Compound; Space group; System; Method; Remark; Result
gaseous WCl5(NiPr2); -; name: pentachloro(diisopropylamido)tungsten; G0W0@ωB97X-D3(BJ)//ωB97X-D3(BJ); not checked against measurements; "binding energy of occupied level 13, counted from the highest, with levels of like energy grouped 14.0 eV; binding energy of occupied level 14, counted from the highest, with levels of like energy grouped 14.2 eV; binding energy of occupied level 15, counted from the highest, with levels of like energy grouped 14.3 eV; binding energy of occupied level 16, counted from the highest, with levels of like energy grouped 14.6 eV; binding energy of occupied level 17, counted from the highest, with levels of like energy grouped 14.7 eV; binding energy of occupied level 18, counted from the highest, with levels of like energy grouped 15.6 eV"
ligand-exchange pathway from PtH(CH3)(CO)2 + SiH4 to PtH2(CO)2 + SiH3CH3 in the gas phase; -; -; r2SCAN-D4//ωB97X-D3(BJ); "not checked against measurements; DFT didn't confirm the whole path"; enthalpy of the singlet transition state for step 1 of 2 relative to the separated reactants at 298 K 60.0 kJ/mol
S-doped cubic BN (F-43m) with 6.25% of the N sites substituted (5.3×10²¹ cm⁻³); -; periodic array of neutral dopants, at the undoped r2SCAN lattice, no spin-orbit coupling; DFT (r2SCAN); not checked against measurements; number of conduction electrons per impurity atom 1
rutile SnO2; P42/mnm; Ca on Sn's site, charge +1, spin 3/2, about Cs symmetry, nucleus: Sn with 6 O at 2.00 to 2.11 Å, 2.09 Å from the atom with the most spin; hybrid DFT (HSE06); "the ground state is unsure; the isotropic part lacks core polarization"; "a_iso(¹¹⁹Sn) 113 MHz; anisotropic part (A∥ − a)/2 of the ¹¹⁹Sn hyperfine interaction -0.49 MHz"